[r2SCAN ΔSCF on r2SCAN+rVV10 geometries] bare anatase-phase TiO2 (101) substrate, As atom (bonded to 3 H, and to Ti of the surface) of intact adsorbed AsH3, at a coverage of 0.86/nm² (remark: not checked against measurements): arsenic 3d5/2 core-electron binding energy shift (ΔCEBE) from As bonded to 3 H in gaseous AsH3 = -0.43 eV, initial-state term of ΔE_B(As 3d5/2) relative to As attached to 3 H in AsH3 gas = 1.11 eV, final-state relaxation contribution to the As 3d5/2 chemical shift from arsenic bonded to 3 hydrogen atoms in the free AsH3 molecule = -1.54 eV
[hybrid DFT (HSE06)] an O vacancy with 2 N in place of 2 O beside it near the interface of orthorhombic Hf0.5Zr0.5O2(100) on amorphous Al2O3, 0.7 Å into the amorphous Al2O3 from interface 1 (remark: one site in one model; this method missed its lab check): defect charge transition energy (+2/0) above the valence band edge of orthorhombic Hf0.5Zr0.5O2 = 2.53 eV
[HSE06 ΔSCF on r2SCAN+rVV10 geometries] amorphous HfO2 surface with OH at an areal density of 6.7 nm⁻², C atom (in C12H33HfN4; bonded to 3 H and N; one of 4 alike) of reacted Hf(NEtMe)4 (turned into C12H33HfN4 (with H from the slab, on O)), at a coverage of 0.42/nm² (remark: not checked against measurements; one small patch, and a learned potential made the glass; other products may be lower): core-level shift of C 1s, referenced to C bonded to 3 H and N in isolated Hf(NEtMe)4, mean of 4 such atoms = -1.19 eV
[LAK on r2SCAN geometries] In-Zn-O in the amorphous phase (In:Zn at. ratio 1:2), O atom (bonded to 2 In and 2 Zn at 1.98 to 2.24 Å), defect-free, melt-quenched sample 7 (remark: such values missed their lab check; a learned potential made the glass): NQCC C_Q for ¹⁷O = -2.95 MHz
[hybrid DFT (HSE06)] wurtzite GaN in P63mc, Cd on Ga's site next to Mn on Ga's site, charge 0, spin 3/2, about Cs symmetry, nucleus: Ga with 4 N at 1.94 to 1.95 Å, 3.22 Å from the atom with the most spin, mean of 2 alike (remark: the isotropic part lacks core polarization): ⁶⁹Ga principal hyperfine coupling constant (smallest in magnitude) = 16.9 MHz, ⁶⁹Ga principal hyperfine coupling constant (second largest in magnitude) = 18.1 MHz, largest-magnitude principal value of the ⁶⁹Ga hyperfine tensor = 22.5 MHz
[ωB97M-V//r2SCAN+rVV10] BCl3 on clean Ge(111)-(2×2) with adatoms and rest atoms, molecularly adsorbed at 0.60 per nm² (remark: the same calculation in r2SCAN+rVV10 missed its lab check; at best metastable, as a reacted form is lower in r2SCAN+rVV10): adsorption energy (negative if bound) = -1.17 eV
[LAK on r2SCAN geometries] amorphous indium gallium zinc oxide with an atomic ratio of In:Ga:Zn = 4:2:3, Zn atom (bonded to 4 O; 3.77 Å from the defect) at interstitial H (charge -1; as a hydroxyl; nearest metals Zn at 2.4 Å, In at 2.7 Å, In at 2.8 Å, In at 2.8 Å and Ga at 3.4 Å) (remark: such values missed their lab check; a learned potential made the glass; it may ionize in a larger cell; metals trap two of the electrons, and in HSE06 such forms are almost never as stable as charge +1; includes a lasting rearrangement of the glass; the sign means little, as η is near 1): nuclear quadrupole coupling constant C_Q of ⁶⁷Zn = -14.3 MHz
[LAK on r2SCAN geometries] Ga-Zn-O in the amorphous phase (Ga:Zn at. ratio 1:2), O atom (bonded to 1 Ga and 2 Zn; 3.08 Å from the defect) at an O vacancy holding one H (charge +1; as H on metal; the missing O was bonded to 1 Ga and 3 Zn; nearest metals Zn at 1.8 Å, Zn at 1.9 Å, Zn at 2.8 Å, Ga at 3.0 Å and Zn at 3.2 Å) (remark: such values missed their lab check; a learned potential made the glass; includes a lasting rearrangement of the glass; the sign means little, as η is near 1): NQCC C_Q for ¹⁷O = 3.63 MHz
[r2SCAN + transition-state theory] interstitial H in amorphous In-Sn-O with an In/Sn atomic ratio of 9/1, sample-averaged (remark: a learned potential made the glass; the activation energy is too high, to judge by measurements on In-Ga-Zn oxides): defect diffusivity at 100 °C in charge state +1, as log10(D in cm²/s) = -17.8, defect diffusivity at 200 °C in charge state +1, as log10(D in cm²/s) = -14.5, defect diffusivity at 300 °C in charge state +1, as log10(D in cm²/s) = -12.3, defect diffusivity at 400 °C in charge state +1, as log10(D in cm²/s) = -10.8
[BEEF-vdW on rescaled rev-vdW-DF2 geometries] inward hopping of S at the Si termination of IrSi(011), axes b < a < c, 1.3 S atoms/nm², from its most stable site up to 2.15 Å deep to that 2.15 to 4.3 Å deep (remark: not checked against measurements; metastable, as a structure with a displaced host atom lies over 1 eV lower; a whole plane shifted sideways, so it may depend on the slab's size): overall activation energy (no ZPE) = 1.29 eV
[CCSD(T)//ωB97X-D3(BJ)] the gas-phase ion-pair formation e⁻ + MnCpF → MnF⁺ + Cp⁻ + e⁻ (remark: not checked against measurements): reaction threshold energy from thermochemistry at 0 K = 9.63 eV
[RPBE//rev-vdW-DF2] elementary step *SiBrI → *SiBr + *I over Sc/Si-terminated ScSi(010) (lattice parameters ordered c < a < b) (remark: no saddle was found on the path; further bonds break past the saddle): ΔE_max of the proposed path vs. adsorbed reactant = 0.14 eV
[r2SCAN+rVV10] Pt_3 on Si(111):CH3, one CH3 per outermost Si atom, lowest-energy structure found, unreacted with the surface (remark: this method missed its lab check; may include a change of the surface itself; includes the cost of undoing the adatoms' reaction with the surface; includes a change of depth between the clusters; includes a reaction with the surface; rests on an intact structure that is metastable against reacting with the surface): binding energy of one atom to the rest of the adsorbed cluster, relative to an isolated adatom (positive if bound) = 1.07 eV
[DFT (r2SCAN)] C1 Zr1 in Fm-3m, tin interstitial (Sn_i) (remark: not checked against measurements; it pushes an atom of C off its site): solution energy of Sn relative to bulk Sn = 8.61 eV
[r2SCAN molecular dynamics] AlN(0001), with NH2 on three in four of the top Al atoms and NH3 on the rest, one impact of a neutral 25 eV Ar atom, incident along the normal, on a line that passes 0.88 Å from H 0.5 Å above the top and 0.77 Å from H 0.3 Å above the top, slab at 0 K (remark: the total energy wasn't well conserved; one trajectory, not a mean): residual kinetic energy of the retained atoms when the run ends at 298 fs = 6.51 eV, increase in potential energy at the end of the 298 fs run = 7.56 eV, energy lost to the surrounding solid (modeled as damping) by the end of the simulation at 298 fs = 8.83 eV
[DFT (r2SCAN)] zinc-blende InP in F-43m, Ta on In's site, in its lowest form at each charge: V_rel (q = 0) = -4.7 Å³, dE_f/dε for biaxial strain in the (001) plane, tension positive, q = 0 = 18 meV/%, strain derivative of the defect formation energy under uniaxial tension along [110], charge state 0 = 9 meV/%